Simulation summary

r2SCAN+rVV10 gives tetragonal Zr2Co2Zn (No. 127) a magnetization M of 0.00 μB/atom.